Simulation summary

compound	space group	theory	result
Ca2Ir2Si2C	C2/m	r²SCAN	iridium 5d occupation number per atom 7.9; occupied Ir 5d band centre relative to EF -4.15 eV; silicon 3p occupation number per atom 3.2; occupied Si 3p band centre relative to EF -3.82 eV; carbon 2p occupation number per atom 3.3; occupied C 2p band centre relative to EF -5.04 eV
NaPu2F9	Cc	r2SCAN+U	plutonium 6d occupation number per atom 1.1; normalized first moment of the occupied Pu 6d projected density of states about the VBM -3.56 eV; plutonium 5f occupation number per atom 4.5; normalized first moment of the occupied Pu 5f projected density of states about the VBM -1.06 eV; fluorine 2p occupation number per atom 5.5; normalized first moment of the occupied F 2p projected density of states about the VBM -2.40 eV
BaSn3Te4	Cmmm	r2SCAN+rVV10	barium 5p occupation number per atom 6.0; normalized first moment of the occupied Ba 5p projected density of states about the VBM -13.59 eV; tin 5s occupation number per atom 1.9; normalized first moment of the occupied Sn 5s projected density of states about the VBM -6.17 eV; tin 5p occupation number per atom 1.9; tellurium 5s occupation number per atom 1.8
Au2(Se2O5)(SeO3)2	C2/c	r²SCAN	gold 5d occupation number per atom 8.8; normalized first moment of the occupied Au 5d projected density of states about the VBM -3.39 eV; selenium 4p occupation number per atom 2.1; normalized first moment of the occupied Se 4p projected density of states about the VBM -4.72 eV; oxygen 2p occupation number per atom 4.8; normalized first moment of the occupied O 2p projected density of states about the VBM -2.90 eV
TeO3	R-3c	r²SCAN	tellurium 5s occupation number per atom 0.7; normalized first moment of the occupied Te 5s projected density of states about the VBM -10.07 eV; tellurium 5p occupation number per atom 1.2; normalized first moment of the occupied Te 5p projected density of states about the VBM -5.99 eV; oxygen 2p occupation number per atom 5.0; normalized first moment of the occupied O 2p projected density of states about the VBM -2.30 eV
MgFe4(PO4)4	P-1	r2SCAN+U	iron 3d occupation number per atom 5.9; normalized first moment of the occupied Fe 3d projected density of states about the VBM -5.33 eV; phosphorus 3p occupation number per atom 1.0; normalized first moment of the occupied P 3p projected density of states about the VBM -7.09 eV; oxygen 2p occupation number per atom 5.1; normalized first moment of the occupied O 2p projected density of states about the VBM -4.94 eV
PdHBr4	C2/c	r2SCAN+rVV10	palladium 4d occupation number per atom 8.7; occupied Pd 4d band centre relative to EF -3.56 eV; hydrogen 1s occupation number per atom 0.6; occupied H 1s band centre relative to EF -6.19 eV; bromine 4p occupation number per atom 5.2; occupied Br 4p band centre relative to EF -2.84 eV
Y2MnSn2	C2/m	r²SCAN	tin 5p occupation number per atom 3.2; occupied Sn 5p band centre relative to EF -2.72 eV
Ba6InGe2	Immm	r²SCAN	germanium 4s occupation number per atom 1.7; occupied Ge 4s band centre relative to EF -7.22 eV; germanium 4p occupation number per atom 4.0; occupied Ge 4p band centre relative to EF -1.03 eV
EuAt2·2H2O	C2/c	r²SCAN	europium 5d occupation number per atom 0.8; normalized first moment of the occupied Eu 5d projected density of states about the VBM -4.44 eV; europium 4f occupation number per atom 7.0; normalized first moment of the occupied Eu 4f projected density of states about the VBM -0.07 eV; oxygen 2p occupation number per atom 4.9; normalized first moment of the occupied O 2p projected density of states about the VBM -8.24 eV
CsHICl	Pm	r2SCAN+rVV10	chlorine 3p occupation number per atom 5.4; normalized first moment of the occupied Cl 3p projected density of states about the VBM -3.12 eV
BaY(PO4)2	C2/m	r²SCAN	barium 5p occupation number per atom 6.0; normalized first moment of the occupied Ba 5p projected density of states about the VBM -10.33 eV; yttrium 4d occupation number per atom 1.1; normalized first moment of the occupied Y 4d projected density of states about the VBM -3.66 eV; phosphorus 3p occupation number per atom 1.0; normalized first moment of the occupied P 3p projected density of states about the VBM -4.78 eV
Zn2Fe3VO8	C2/m	r2SCAN+U	oxygen 2p occupation number per atom 5.2; normalized first moment of the occupied O 2p projected density of states about the VBM -4.29 eV
RhIr4	I4/m	r²SCAN	rhodium 4d occupation number per atom 8.2; occupied Rh 4d band centre relative to EF -3.46 eV; iridium 5d occupation number per atom 7.8; occupied Ir 5d band centre relative to EF -3.92 eV
LaPd3Ge2	C2/m	r²SCAN	lanthanum 5d occupation number per atom 2.1; occupied La 5d band centre relative to EF -2.63 eV; lanthanum 4f occupation number per atom 0.2; occupied La 4f band centre relative to EF -2.03 eV; palladium 4d occupation number per atom 9.2; occupied Pd 4d band centre relative to EF -3.36 eV
Ba3Ca2Sb3	P63/mcm	r2SCAN+rVV10	barium 5p occupation number per atom 6.0; normalized first moment of the occupied Ba 5p projected density of states about the VBM -13.93 eV; antimony 5s occupation number per atom 1.8; normalized first moment of the occupied Sb 5s projected density of states about the VBM -8.72 eV; antimony 5p occupation number per atom 4.9; normalized first moment of the occupied Sb 5p projected density of states about the VBM -1.95 eV